Computed values

Q: What does optB88-vdW//rev-vdW-DF2 give for CH3CH2OH* dissociation to CH2CH2OH* + H* on Cl/Ru(0001) with 5.9 Cl atoms/nm² (lateral cell area: 1.02 nm²) (remark: not checked against measurements)?
A: The reaction energy (each species adsorbed separately) is 0.31 eV.

Q: What does transition-state theory on r2SCAN+rVV10 with PBEsol's prefactor give for a Ge adatom on Rh(110) (remark: this method missed its lab check on barriers; the slab's magnetism may be an artefact)?
A: The rate per path of hopping in the easiest direction (25 °C) is 1.5e+07 s⁻¹, the rate per path of hopping in the easiest direction (100 °C) is 1.6e+08 s⁻¹, the rate per path of hopping in the easiest direction (250 °C) is 2.3e+09 s⁻¹ and the rate per path of hopping in the easiest direction (400 °C) is 1e+10 s⁻¹.

Task: estimate the LDA result for zinc blende Al0.67Sc0.33N:P with P on 2.08% of anion sites (no applied stress, one SQS realization with cell contents Al32Sc16PN47) (remark: not checked against measurements).
Answer: energy relative to the wurtzite phase 105.1 meV per formula unit

Task: estimate the r2SCAN result for an extra Co atom in amorphous Ta2O5 (mean over cells' lowest sites) (remark: not checked against measurements; a learned potential made the glass; charge or spin leaves the guest in some cells; an electronic state is unsure).
Answer: transition level above valence band (+1/0) 3.52 eV

Task: estimate the PBE0-D3(BJ)/SMD//B3LYP-D4 result for aqueous-phase scission of the germanium–silicon bond in Ge(OH)F2-SiH3 (a molecular model for SiGe) by the F⁻ ion (associative attack at 1 molar etchant, with 3 more water molecules included explicitly) (remark: this method missed its lab check).
Answer: Gibbs energy of the reactant complex relative to the separated reactants (25 °C) 21.7 kJ/mol, Gibbs energy of the intermediate relative to the separated reactants (adduct, 25 °C) 1.4 kJ/mol, Gibbs energy of the second transition state relative to the separated reactants (Ge-O forms, Ge-Si breaks and H transfer, 25 °C) 150.1 kJ/mol and Gibbs energy of the product complex relative to the separated reactants (25 °C) -11.7 kJ/mol

Task: estimate the rev-vdW-DF2 result for the band of the O-H stretch of OH bonded to Zn (one mode per cell) at the reacting site before the step Zn-O-H* + Hf(NMe2)4 → Zn-O-Hf(NMe2)3* + HNMe2 (earlier: ZnMe2 binds at O-H and loses Me as CH4, then H2O replaces the grafted group's Me with OH, releasing CH4) on α-cristobalite SiO2(101) with a single-silanol density of 4.9 nm⁻² (A_cell = 1.6 nm²).
Answer: mean length of the stretching bonds 0.971 Å

Q: What does HSE06 give for an O vacancy with added H near the interface of amorphous Al2O3 on β-Ga2O3(-201) (d_int = 1.4 Å (in a-Al2O3, from interface #1)) (remark: one site in one model; a lower structure may be missing; the passivant doesn't stay bonded at the defect; its depth differs with its charge; not checked against measurements)?
A: The binding energy (positive if bound) relative to a free H atom (Fermi level at the VBM of β-Ga2O3) is 6.14 eV and the binding energy (positive if bound) relative to a free H atom (Fermi level at mid-gap of β-Ga2O3) is 4.04 eV.

Task: estimate the r2SCAN+rVV10//rev-vdW-DF2 result for the sublimation Fe2(ptac)4(OEt)2(s) → Fe2(ptac)4(OEt)2(g) (molecular crystal in the P-1 structure, primitive cell of 1 formula unit) (remark: the same calculation in rev-vdW-DF2 missed its lab check on differences between like compounds).
Answer: static sublimation energy (no vibrations) 193.7 kJ/mol and sublimation enthalpy at 298 K (estimated as the static energy minus 2RT) 188.7 kJ/mol